Calculated properties

formula & symmetry & case & functional & remark & result \\
\hline
Ga$_2$AlNAs$_2$ & P3m1 & - & PBE+SOC & doubtful: it includes the strain energy of another functional's geometry & formation energy from the elements -0.26 eV/atom \\
TiSiC2 & P63mc & -0.8% biaxial strain in the (11-20) plane & PBE & doubtful & reciprocal of the direction-averaged inverse hole effective mass 1.561 m₀ \\